Relaxed structures from a DFT study of a Si vacancy near the interface of HfO2/SiO2 on Si(001)

They can include metastable forms and reference structures, such as a clean host or a free molecule. Learned potentials proposed many of the starting structures, and made any amorphous part.

A periodic cell (H4Hf33O130Si121, charge +1, net moment 1 μB), relaxed in HSE06:
288
Lattice="10.8885 0 0 0 10.8885 0 1.0762 -0.3654 37.9438" pbc="T T T"
O 2.811 2.705 0.196
Si 3.987 3.827 0.308
O 8.272 8.105 0.251
Si 9.423 9.248 0.279
Si 1.549 1.708 0.43
Si 1.96 7.03 0.378
Si 4.059 9.377 0.444
Si 7.157 6.958 0.507
Si 7.465 1.777 0.583
Si 9.127 3.554 0.635
Si 2.777 0.035 1.637
Si 0.194 8.117 1.556
Si 8.433 -0.005 1.73
Si 5.625 2.752 1.674
Si 2.966 5.438 1.734
Si 8.253 5.365 1.816
Si 5.584 8.173 1.761
Si 10.938 2.736 1.866
Si 4.219 1.355 2.999
Si 9.729 6.773 3.014
Si 1.478 9.505 3.005
Si 1.487 4.141 3.092
Si 4.288 6.775 3.134
Si 6.98 9.553 3.068
Si 9.729 1.273 3.205
Si 6.87 4.081 3.171
Si 5.571 0.001 4.412
Si 2.873 2.728 4.381
Si 8.289 2.683 4.447
Si 8.346 8.139 4.386
Si 2.855 8.157 4.385
Si 5.589 5.443 4.544
Si 11.012 5.46 4.479
Si 0.204 10.81 4.495
Si 1.548 1.359 5.776
Si 6.929 1.35 5.8
Si 4.196 4.062 5.811
Si 9.612 4.071 5.828
Si 1.51 6.82 5.783
Si 6.997 6.804 5.827
Si 4.225 9.493 5.775
Si 9.682 9.477 5.797
Si 2.883 -0.011 7.135
Si 8.313 -0.025 7.115
Si 11.034 2.704 7.117
Si 2.86 5.457 7.136
Si 5.581 2.722 7.157
Si 5.607 8.143 7.164
Si 11.03 8.128 7.158
Si 8.244 5.415 7.263
Si 4.276 1.331 8.488
Si 9.656 1.355 8.47
Si 1.504 4.095 8.46
Si 4.215 6.777 8.54
Si 9.689 6.773 8.539
Si 1.493 9.528 8.472
Si 6.991 9.506 8.498
Si 6.775 4.076 8.673
Si 2.867 2.7 9.729
Si 5.652 -0.015 9.842
Si 10.989 -0.043 9.818
Si 8.316 2.729 9.849
Si 2.898 8.219 9.82
Si 11.082 5.433 9.868
Si 8.309 8.123 9.877
Si 5.328 5.427 10.161
Si 1.548 1.332 11.03
Si 7.037 1.307 11.213
Si 9.693 4.07 11.187
Si 1.62 6.799 11.164
Si 4.348 9.503 11.19
Si 9.68 9.482 11.24
Si 6.93 6.777 11.253
Si 3.271 5.5 12.287
Si 2.981 0.069 12.368
Si 11.119 2.657 12.387
Si 8.364 5.452 12.558
Si 11.14 8.147 12.567
Si 5.719 8.208 12.645
Si 8.346 -0.059 12.721
Si 5.955 2.463 12.899
Si 1.755 4.051 13.483
Si 1.704 9.582 13.722
Si 9.857 1.299 13.867
Si 9.783 6.787 13.915
Si 4.29 1.232 13.954
Si 4.306 6.875 13.975
Si 7.103 4.115 14.059
Si 7.042 9.464 14.18
Si 11.123 5.172 14.926
Si 2.669 2.549 15.011
Si 0.615 0.179 15.13
Si 8.89 2.941 15.17
Si 3.289 8.71 15.194
Si 5.882 5.753 15.308
Si 5.119 10.318 15.27
O 1.577 1.441 15.494
O 10.075 4.022 15.52
Si 8.297 7.816 15.46
O 7.113 6.734 15.724
H 1.015 5.757 16.037
O 3.031 3.376 16.35
O 8.311 2.215 16.499
O 11.28 10.282 16.543
H 5.348 -0.103 16.666
O 5.137 5.426 16.707
O 2.51 8.623 16.656
O 8.947 8.1 16.935
Si 1.337 9.374 17.526
O 6.545 3.573 17.784
Si 2.617 3.391 17.923
O 10.113 5.947 17.935
Si 7.928 2.751 17.988
O 1.12 4.023 18.081
Si 5.368 4.638 18.098
Si 9.833 7.522 18.187
O 11.255 8.285 18.204
O 2.677 1.893 18.489
O 9.275 3.533 18.46
O 3.889 4.167 18.585
Si 10.555 4.544 18.644
O 2.04 10.265 18.668
O 7.492 1.555 18.951
O 5.993 5.543 19.274
Si 2.105 0.776 19.498
O 9.054 7.751 19.608
O 0.596 1.264 19.86
O 6.685 10.116 19.953
Si 7.555 0.583 20.239
O 10.736 4.798 20.208
O 9.151 0.294 20.413
O 2.976 0.639 20.837
Si 6.405 5.204 20.81
Si 10.418 1.054 21.035
O 7.843 4.547 21.084
Si 9.22 8.009 21.212
Hf 6.014 8.837 21.289
O 5.29 4.19 21.435
O 6.396 6.687 21.479
O 7.095 1.24 21.627
O 10.381 8.972 21.587
O 3.267 5.795 21.659
Hf 9.734 4.493 21.829
O 4.172 8.261 21.848
O 10.066 2.445 21.863
O 7.873 8.588 22.014
O 9.331 6.601 22.059
O 1.579 7.741 22.135
O 2.866 3.184 22.164
Si 3.899 4.406 22.195
O 11.061 0.305 22.318
Si 3.039 7.227 22.358
O 5.434 10.292 22.569
Hf 3.155 1.076 22.767
O 11.293 4.835 23.146
Hf 0.718 9.264 23.116
Hf 7.59 6.671 23.32
O 2.614 9.997 23.26
Hf 6.596 0.883 23.522
O 4.904 1.967 23.567
O 1.6 1.853 23.709
O 3.85 4.639 23.846
O 6.485 5.048 23.822
Hf 10.453 1.574 23.939
O 8.87 4.896 23.931
O 8.423 2.021 23.987
O 3.368 7.253 24.03
O 5.895 7.646 24.031
Hf 4.457 9.234 24.126
Hf 1.857 3.863 24.18
O 11.476 7.859 24.647
Hf 10.434 6.065 24.728
O 10.654 10.647 24.724
O 8.737 7.468 24.778
O 6.231 10.191 24.889
Hf 7.511 3.641 25.013
Hf 5.054 5.955 24.988
O 3.721 0.361 25.061
O 11.016 3.09 25.253
O 6.59 1.712 25.518
O 1.385 5.515 25.453
Hf 4.548 2.218 25.707
O 2.725 3.035 25.889
O 5.594 4.04 25.922
Hf 2.166 7.347 26.009
O 3.718 8.806 26.019
O 6.703 6.301 26.328
O 3.762 6.058 26.503
O 8.621 9.792 26.515
O 9.794 6.023 26.602
Hf 6.84 -0.219 26.754
Hf 8.309 7.607 26.783
Hf 10.538 10.459 26.784
O 1.467 0.802 26.856
O 7.99 3.782 26.91
O 1.288 9.147 26.869
Hf 3.028 10.499 26.912
O 9.936 1.485 27.045
Hf 0.939 2.737 27.16
O 4.699 0.926 27.344
O 6.516 8.854 27.566
Hf 6.513 4.945 27.895
O 9.98 7.953 28.022
O 1.946 6.926 28.062
O 7.262 1.165 28.181
O 10.388 3.939 28.204
O 2.244 3.806 28.32
Hf 8.874 2.523 28.383
O 4.912 3.704 28.461
Hf 3.381 5.491 28.49
O 8.03 6.197 28.543
Hf 9.961 5.882 28.747
O 5.218 6.423 28.844
O 2.778 9.741 28.873
O 10.628 10.35 28.863
Hf 0.836 8.534 28.975
Hf 5.594 1.905 29.203
O 0.918 1.891 29.361
O 7.295 3.486 29.412
Hf 5.766 8.361 29.392
O 5.401 10.512 29.652
O 3.727 1.534 29.9
O 11.067 6.959 30.114
Hf 2.351 2.994 30.205
O 9.262 1.888 30.27
O 2.893 5.129 30.374
O 7.37 8.231 30.383
Hf 3.607 10.393 30.526
Hf 10.887 0.505 30.581
O 9.537 4.661 30.772
O 4.416 8.511 30.906
O 0.901 9.379 30.883
O 5.851 2.51 31.254
Hf 7.923 3.259 31.401
O 1.937 0.869 31.607
O 1.063 3.71 31.671
Si 7.709 8.425 31.947
Si 10.582 4.514 31.983
O 3.509 3.411 32.063
O 7.067 4.933 32.105
Hf 11.156 7.885 32.14
O 9.169 7.864 32.201
O 9.878 0.11 32.279
O 2.397 7.237 32.264
O 7.463 9.969 32.329
Si 4.822 2.615 32.519
Hf 2.517 5.21 32.456
O 7.821 1.727 32.642
O 11.24 5.835 32.62
O 3.203 9.86 32.706
O 6.51 7.605 32.77
Si 8.411 0.264 32.929
O 4.236 1.14 32.891
Si 2.729 0.492 32.997
O 4.727 5.974 32.954
Hf 4.054 7.977 32.965
O 9.784 3.609 33.104
Si 6.374 5.957 33.105
O 5.407 3.316 33.871
O 11.169 8.715 33.949
O 1.904 0.793 34.316
O 2.431 5.222 34.421
O 7.171 5.85 34.526
O 8.26 0.079 34.554
Si 9.978 3.444 34.758
O 3.414 7.634 34.829
O 11.498 2.889 35.123
O 8.789 2.508 35.284
O 9.612 4.907 35.326
O 9.247 7.456 35.279
O 3.47 2.517 35.37
Si 5.092 2.784 35.391
Si 2.439 6.47 35.439
Si 10.74 8.133 35.377
O 6.192 1.574 35.53
Si 1.936 1.946 35.462
Si 8.464 6.058 35.494
Si 7.803 1.247 35.565
O 11.824 6.997 35.751
O 10.77 9.202 36.638
O 5.401 3.77 36.66
O 1.837 1.241 36.922
O 2.854 5.892 36.909
O 7.829 5.994 36.992
O 8.124 0.785 37.074
H 5.784 9.584 37.181
H 10.687 3.611 37.252
O 4.043 7.885 37.934

A periodic cell (H4Hf33O130Si121), relaxed in HSE06:
288
Lattice="10.8885 0 0 0 10.8885 0 1.0762 -0.3654 37.9438" pbc="T T T"
O 2.852 2.714 0.159
O 8.308 8.098 0.215
Si 4.027 3.837 0.299
Si 9.452 9.249 0.268
Si 1.591 1.719 0.42
Si 1.994 7.039 0.375
Si 4.092 9.378 0.422
Si 7.188 6.959 0.494
Si 7.5 1.782 0.58
Si 9.165 3.557 0.62
Si 0.23 8.13 1.546
Si 2.818 0.042 1.615
Si 8.473 -0.001 1.716
Si 5.664 2.761 1.667
Si 3.012 5.45 1.722
Si 5.619 8.177 1.739
Si 0.095 2.748 1.85
Si 8.289 5.369 1.795
Si 4.261 1.355 2.984
Si 9.762 6.777 2.99
Si 1.517 9.525 2.99
Si 7.022 9.547 3.041
Si 1.539 4.148 3.074
Si 4.328 6.792 3.128
Si 9.782 1.277 3.184
Si 6.918 4.087 3.163
Si 5.619 -0.011 4.381
Si 2.914 2.725 4.366
Si 8.353 2.687 4.427
Si 0.174 5.475 4.439
Si 8.39 8.148 4.369
Si 2.897 8.191 4.375
Si 5.633 5.455 4.529
Si 0.245 10.82 4.49
Si 7 1.318 5.747
Si 1.522 6.863 5.744
Si 1.595 1.36 5.778
Si 4.236 4.068 5.782
Si 9.704 4.075 5.793
Si 7.044 6.82 5.808
Si 4.272 9.518 5.777
Si 9.722 9.482 5.793
Si 8.361 -0.03 7.124
Si 0.209 2.712 7.127
Si 5.651 2.684 7.061
Si 2.861 5.487 7.057
Si 2.938 0.015 7.157
Si 8.348 5.431 7.191
Si 5.647 8.152 7.155
Si 11.068 8.155 7.174
Si 1.575 4.129 8.444
Si 9.718 1.35 8.479
Si 4.334 1.393 8.479
Si 6.92 4.029 8.491
Si 4.236 6.748 8.468
Si 9.721 6.788 8.55
Si 1.56 9.53 8.498
Si 7.014 9.518 8.513
Si 3.244 3.074 9.725
Si 11.133 0.051 9.841
Si 8.331 2.706 9.835
Si 5.265 5.095 9.829
Si 2.95 8.167 9.838
Si 5.684 0.033 9.853
Si 11.118 5.432 9.874
Si 8.274 8.079 9.898
Si 1.747 1.558 11.002
Si 9.685 4.08 11.172
Si 6.78 6.609 11.172
Si 1.674 6.747 11.213
Si 4.355 9.529 11.177
Si 9.706 9.521 11.223
Si 6.963 1.422 11.275
Si 2.997 0.127 12.362
Si 11.115 2.675 12.379
Si 8.297 5.434 12.536
Si 3.105 5.449 12.627
Si 5.661 8.137 12.595
Si 11.141 8.15 12.563
Si 8.324 -0.022 12.674
Si 5.653 2.799 12.735
Si 1.573 4.049 13.676
Si 1.684 9.632 13.699
Si 4.291 1.321 13.929
Si 9.817 1.332 13.866
Si 9.712 6.805 13.874
Si 7.037 4.122 14.064
Si 4.256 6.923 14.062
Si 7.011 9.457 14.095
Si 10.954 5.195 15.018
Si 0.562 0.187 15.133
Si 2.618 2.514 15.06
Si 8.777 2.962 15.175
Si 3.282 8.803 15.2
Si 5.127 10.389 15.209
Si 5.873 5.787 15.323
Si 8.26 7.85 15.44
O 1.557 1.395 15.596
O 9.9 4.073 15.642
O 7.077 6.788 15.775
H 0.834 5.853 16.097
O 3.044 3.335 16.394
O 8.238 2.179 16.505
O 11.195 10.254 16.531
H 5.447 -0.094 16.608
O 5.13 5.427 16.726
O 2.495 8.696 16.662
O 8.941 8.114 16.92
Si 1.286 9.39 17.513
O 6.497 3.548 17.841
Si 2.595 3.401 17.944
Si 7.886 2.727 17.986
O 10.054 5.942 17.976
O 1.084 4.019 18.076
Si 5.336 4.641 18.109
Si 9.805 7.529 18.174
O 11.24 8.27 18.206
O 9.233 3.507 18.476
O 2.663 1.922 18.561
O 3.849 4.204 18.616
Si 10.512 4.524 18.634
O 1.958 10.291 18.674
O 7.472 1.53 18.964
O 5.972 5.545 19.291
Si 2.058 0.784 19.514
O 9.03 7.771 19.609
O 11.445 1.289 19.887
O 6.662 10.102 19.971
Si 7.531 0.571 20.249
O 10.713 4.759 20.208
O 9.122 0.277 20.45
Si 6.383 5.193 20.816
O 2.924 0.613 20.86
Si 10.387 1.05 21.057
O 7.82 4.543 21.112
Si 9.201 8.004 21.209
Hf 5.996 8.817 21.292
O 5.271 4.176 21.447
O 6.369 6.673 21.498
O 7.065 1.233 21.637
O 10.358 8.963 21.609
O 3.248 5.784 21.673
Hf 9.719 4.485 21.825
O 10.035 2.434 21.9
O 4.152 8.252 21.88
O 7.851 8.572 22.023
O 9.315 6.593 22.058
O 2.843 3.175 22.178
Si 3.881 4.393 22.202
O 1.558 7.729 22.152
O 11.041 0.298 22.335
Si 3.017 7.213 22.373
O 5.419 10.276 22.576
Hf 3.129 1.061 22.774
Hf 0.697 9.257 23.128
O 11.277 4.829 23.153
Hf 7.577 6.653 23.318
O 2.594 9.984 23.28
Hf 6.575 0.87 23.525
O 4.885 1.955 23.574
O 1.581 1.842 23.725
O 6.469 5.032 23.83
O 3.836 4.625 23.855
O 8.854 4.887 23.945
Hf 10.433 1.565 23.953
O 8.403 2.004 24.005
O 3.349 7.236 24.045
O 5.88 7.629 24.044
Hf 4.443 9.216 24.126
Hf 1.84 3.852 24.182
Hf 10.421 6.055 24.732
O 11.46 7.85 24.661
O 10.638 10.633 24.736
O 8.722 7.458 24.781
O 6.216 10.177 24.895
Hf 7.497 3.63 25.017
Hf 5.041 5.941 24.994
O 3.708 0.352 25.071
O 11 3.085 25.262
O 6.57 1.699 25.527
O 1.371 5.506 25.46
Hf 4.533 2.208 25.709
O 2.71 3.027 25.896
O 5.582 4.029 25.934
Hf 2.154 7.337 26.012
O 3.707 8.795 26.026
O 6.693 6.289 26.335
O 3.751 6.046 26.511
O 8.607 9.784 26.521
O 9.782 6.015 26.607
Hf 6.825 -0.226 26.756
Hf 8.298 7.598 26.783
Hf 10.526 10.446 26.79
O 1.455 0.791 26.861
O 7.981 3.772 26.914
O 1.279 9.139 26.875
Hf 3.018 10.489 26.914
O 9.927 1.474 27.047
Hf 0.933 2.728 27.164
O 4.689 0.917 27.35
O 6.502 8.844 27.566
Hf 6.506 4.935 27.9
O 9.972 7.949 28.023
O 1.94 6.919 28.068
O 7.256 1.157 28.184
O 10.381 3.93 28.205
O 2.237 3.801 28.323
Hf 8.868 2.514 28.384
O 4.905 3.697 28.472
Hf 3.375 5.484 28.495
O 8.022 6.189 28.549
Hf 9.953 5.874 28.748
O 5.213 6.415 28.849
O 2.771 9.733 28.877
O 10.62 10.343 28.87
Hf 0.829 8.526 28.978
Hf 5.591 1.896 29.206
O 0.917 1.884 29.363
O 7.293 3.48 29.413
Hf 5.763 8.353 29.394
O 5.4 10.504 29.654
O 3.725 1.525 29.902
O 11.062 6.951 30.113
Hf 2.352 2.987 30.206
O 9.263 1.883 30.27
O 2.891 5.12 30.378
O 7.372 8.23 30.38
Hf 3.604 10.384 30.528
Hf 10.888 0.499 30.585
O 9.54 4.656 30.766
O 4.413 8.501 30.902
O 0.901 9.371 30.885
O 5.851 2.504 31.25
Hf 7.925 3.252 31.403
O 1.939 0.859 31.608
O 1.063 3.699 31.67
Si 7.712 8.42 31.945
Si 10.583 4.505 31.979
O 3.511 3.401 32.064
O 7.069 4.931 32.092
Hf 11.16 7.876 32.143
O 9.171 7.858 32.196
O 9.878 0.107 32.279
O 2.399 7.227 32.262
O 7.466 9.963 32.328
Si 4.826 2.607 32.518
Hf 2.518 5.201 32.461
O 7.818 1.719 32.637
O 11.242 5.825 32.618
O 3.207 9.851 32.704
O 6.51 7.6 32.763
Si 8.412 0.259 32.931
O 4.243 1.129 32.881
Si 2.735 0.484 32.997
O 4.732 5.966 32.951
Hf 4.056 7.967 32.966
O 9.781 3.6 33.093
Si 6.379 5.951 33.1
O 5.423 3.31 33.861
O 11.178 8.716 33.939
O 1.915 0.789 34.316
O 2.441 5.219 34.421
O 7.185 5.846 34.513
O 8.264 0.075 34.553
Si 9.988 3.439 34.751
O 3.418 7.63 34.822
O 11.51 2.885 35.101
O 3.484 2.525 35.347
O 8.797 2.504 35.27
O 9.625 4.907 35.306
O 9.258 7.456 35.255
Si 5.107 2.787 35.388
Si 2.446 6.467 35.443
Si 10.749 8.135 35.371
O 6.202 1.571 35.522
Si 1.953 1.949 35.457
Si 8.478 6.057 35.484
Si 7.813 1.244 35.568
O 11.829 6.991 35.733
O 5.43 3.782 36.641
O 10.791 9.207 36.619
O 1.865 1.248 36.913
O 2.865 5.895 36.906
O 7.846 5.994 36.977
O 8.144 0.786 37.07
H 10.714 3.607 37.229
H 5.814 9.581 37.153
O 4.08 7.884 37.902

A periodic cell (H4Hf33O130Si121, charge -2), relaxed in HSE06:
288
Lattice="10.8885 0 0 0 10.8885 0 1.0762 -0.3654 37.9438" pbc="T T T"
O 2.811 2.718 0.139
O 8.28 8.103 0.194
Si 3.989 3.838 0.321
Si 9.424 9.254 0.294
Si 1.56 1.717 0.446
Si 1.965 7.045 0.401
Si 7.162 6.97 0.523
Si 4.059 9.379 0.459
Si 7.462 1.786 0.61
Si 9.127 3.558 0.65
Si 0.199 8.13 1.571
Si 2.782 0.041 1.651
Si 8.432 -0.001 1.743
Si 5.62 2.765 1.687
Si 2.973 5.45 1.746
Si 8.258 5.376 1.824
Si 5.588 8.182 1.776
Si 0.058 2.744 1.876
Si 4.218 1.37 3.016
Si 9.736 6.78 3.026
Si 1.481 9.517 3.029
Si 1.502 4.144 3.103
Si 6.983 9.56 3.086
Si 9.733 1.279 3.221
Si 6.869 4.097 3.184
Si 4.29 6.791 3.16
Si 5.575 0.019 4.421
Si 2.873 2.73 4.412
Si 8.355 8.148 4.4
Si 2.862 8.181 4.423
Si 8.286 2.692 4.462
Si 0.144 5.467 4.479
Si 0.205 10.817 4.519
Si 5.589 5.453 4.568
Si 1.548 1.355 5.813
Si 6.922 1.359 5.823
Si 4.199 4.066 5.841
Si 9.638 4.078 5.819
Si 1.516 6.819 5.806
Si 7.007 6.822 5.836
Si 4.231 9.544 5.809
Si 9.686 9.479 5.824
Si 8.309 -0.018 7.137
Si 11.025 2.703 7.136
Si 2.897 0.029 7.213
Si 5.579 2.723 7.197
Si 8.28 5.42 7.237
Si 2.859 5.456 7.168
Si 11.036 8.126 7.184
Si 5.621 8.184 7.162
Si 9.644 1.353 8.505
Si 1.482 4.077 8.482
Si 4.261 6.804 8.509
Si 1.516 9.5 8.508
Si 6.98 9.544 8.54
Si 4.245 1.41 8.606
Si 6.843 4.097 8.632
Si 9.677 6.777 8.562
Si 10.993 -0.07 9.819
Si 5.644 0.025 9.908
Si 8.281 2.71 9.889
Si 2.865 2.837 9.916
Si 11.088 5.441 9.883
Si 8.302 8.135 9.903
Si 2.907 8.154 9.856
Si 5.385 5.408 10.046
Si 1.521 1.307 11.041
Si 9.696 4.051 11.196
Si 1.851 6.533 11.187
Si 6.902 6.775 11.239
Si 4.341 9.477 11.216
Si 6.928 1.407 11.33
Si 9.733 9.431 11.267
Si 3.613 4.406 11.618
Si 2.975 0.063 12.392
Si 11.087 2.598 12.426
Si 8.339 5.446 12.542
Si 0.399 8.024 12.511
Si 8.31 -0.087 12.666
Si 5.492 2.874 12.661
Si 5.615 8.096 12.702
Si 1.83 3.975 13.397
Si 1.743 9.529 13.745
Si 9.792 1.244 13.872
Si 4.319 1.273 13.929
Si 9.821 6.766 13.86
Si 7.013 4.13 14.009
Si 4.155 6.748 14
Si 7.023 9.426 14.122
Si 11.15 5.099 14.804
Si 2.621 2.469 14.976
Si 0.59 0.134 15.11
Si 8.811 2.965 15.068
Si 3.394 8.687 15.201
Si 5.151 10.366 15.225
Si 5.898 5.847 15.257
O 10.061 3.987 15.437
Si 8.328 7.816 15.411
O 1.543 1.382 15.566
O 7.188 6.723 15.797
H 1.014 5.65 15.959
O 3.023 3.323 16.325
O 8.287 2.266 16.472
H 5.44 -0.059 16.618
O 11.263 10.232 16.552
O 5.196 5.438 16.699
O 2.58 8.65 16.695
O 9.002 8.126 16.914
Si 1.366 9.358 17.494
Si 7.941 2.757 17.95
Si 2.633 3.389 17.871
O 6.541 3.559 17.912
O 10.123 5.947 17.944
O 1.132 4.005 18.096
Si 5.366 4.657 18.064
Si 9.872 7.535 18.137
O 11.305 8.266 18.236
O 2.705 1.916 18.526
O 9.281 3.529 18.489
O 3.884 4.187 18.564
Si 10.567 4.536 18.6
O 2.014 10.264 18.691
O 7.571 1.53 18.93
O 5.954 5.569 19.288
Si 2.096 0.782 19.463
O 9.094 7.752 19.604
O 0.591 1.289 19.862
O 6.702 10.121 19.959
Si 7.573 0.594 20.218
O 10.741 4.79 20.193
O 9.151 0.275 20.491
O 2.949 0.644 20.838
Si 6.379 5.197 20.79
Si 10.434 1.058 21.034
O 7.825 4.573 21.125
Si 9.23 7.998 21.191
Hf 6.021 8.816 21.238
O 5.281 4.176 21.449
O 6.355 6.67 21.502
O 7.075 1.262 21.603
O 3.265 5.802 21.671
O 10.35 8.98 21.653
Hf 9.741 4.498 21.779
O 10.07 2.441 21.887
O 4.18 8.272 21.908
O 7.858 8.549 21.99
O 9.35 6.598 22.072
O 1.58 7.752 22.146
O 2.835 3.201 22.173
Si 3.889 4.406 22.191
O 11.112 0.322 22.319
Si 3.036 7.229 22.371
O 5.482 10.258 22.553
Hf 3.118 1.084 22.734
O 11.281 4.838 23.148
Hf 0.721 9.278 23.123
Hf 7.582 6.641 23.289
O 2.627 10.006 23.273
Hf 6.588 0.885 23.482
O 4.882 1.945 23.546
O 1.596 1.867 23.734
O 6.473 5.028 23.837
Hf 10.45 1.587 23.924
O 3.847 4.629 23.851
O 8.416 2.014 23.991
O 8.859 4.895 23.95
O 3.357 7.24 24.045
O 5.895 7.622 24.058
Hf 4.474 9.219 24.099
Hf 1.848 3.872 24.177
O 10.647 -0.23 24.724
Hf 10.423 6.075 24.708
O 11.469 7.872 24.656
O 8.716 7.465 24.767
O 6.224 10.195 24.881
Hf 7.511 3.638 25.012
Hf 5.05 5.948 24.994
O 3.714 0.368 25.088
O 11.004 3.093 25.26
O 6.574 1.715 25.502
O 1.37 5.524 25.452
Hf 4.535 2.213 25.687
O 2.717 3.046 25.897
O 5.59 4.038 25.946
Hf 2.162 7.352 26.004
O 3.713 8.808 26.01
O 6.693 6.307 26.344
O 3.753 6.056 26.509
O 8.617 9.796 26.509
O 9.785 6.035 26.593
Hf 6.838 -0.203 26.734
Hf 8.304 7.607 26.765
Hf 10.537 10.463 26.779
O 1.464 0.804 26.863
O 7.986 3.785 26.915
O 1.288 9.155 26.871
Hf 3.032 10.501 26.905
O 9.932 1.486 27.052
Hf 0.938 2.741 27.155
O 4.698 0.945 27.35
O 6.498 8.88 27.562
Hf 6.509 4.947 27.899
O 9.977 7.964 28.014
O 1.944 6.936 28.064
O 7.258 1.176 28.174
O 10.386 3.947 28.199
O 2.234 3.819 28.321
Hf 8.873 2.53 28.384
O 4.903 3.728 28.489
Hf 3.38 5.499 28.495
O 8.029 6.201 28.545
Hf 9.96 5.892 28.737
O 5.214 6.441 28.847
O 2.781 9.746 28.88
O 10.624 10.357 28.863
Hf 0.832 8.54 28.976
Hf 5.589 1.911 29.204
O 0.914 1.9 29.363
O 7.294 3.491 29.414
Hf 5.756 8.38 29.388
O 5.402 10.537 29.667
O 3.718 1.546 29.894
O 11.063 6.964 30.105
Hf 2.346 3.008 30.205
O 9.263 1.893 30.267
O 2.884 5.139 30.376
O 7.362 8.247 30.375
Hf 3.602 10.408 30.535
Hf 10.885 0.512 30.582
O 9.537 4.667 30.765
O 4.414 8.527 30.904
O 0.893 9.384 30.884
O 5.843 2.522 31.251
Hf 7.92 3.268 31.407
O 1.932 0.871 31.604
O 1.057 3.713 31.671
Si 7.707 8.429 31.941
Si 10.575 4.518 31.983
O 3.505 3.418 32.06
O 7.061 4.944 32.095
O 9.166 7.864 32.178
Hf 11.155 7.893 32.154
O 9.873 0.119 32.275
O 2.394 7.242 32.259
O 7.466 9.972 32.327
Si 4.817 2.622 32.522
Hf 2.511 5.215 32.468
O 7.812 1.725 32.622
O 11.237 5.84 32.614
O 3.193 9.864 32.705
O 6.508 7.61 32.761
Si 8.407 0.27 32.935
O 4.231 1.139 32.864
O 4.725 5.982 32.947
Si 2.722 0.498 33
Hf 4.047 7.981 32.975
O 9.77 3.617 33.095
Si 6.373 5.963 33.108
O 5.407 3.32 33.866
O 11.149 8.733 33.941
O 1.894 0.8 34.311
O 2.439 5.237 34.419
O 7.17 5.858 34.519
O 8.252 0.091 34.552
Si 9.972 3.452 34.764
O 3.405 7.643 34.818
O 11.495 2.894 35.095
O 9.237 7.466 35.247
O 3.463 2.526 35.329
O 8.772 2.516 35.253
O 9.606 4.921 35.305
Si 5.087 2.794 35.402
Si 10.726 8.149 35.384
O 6.184 1.575 35.509
Si 1.934 1.952 35.471
Si 8.458 6.071 35.507
Si 2.433 6.479 35.456
Si 7.796 1.255 35.581
O 11.809 6.997 35.703
O 5.402 3.784 36.648
O 10.775 9.21 36.63
O 1.842 1.248 36.915
O 2.84 5.912 36.912
O 7.824 6.006 36.989
O 8.128 0.804 37.075
H 10.654 3.588 37.241
H 5.78 9.584 37.186
O 4.053 7.887 37.907
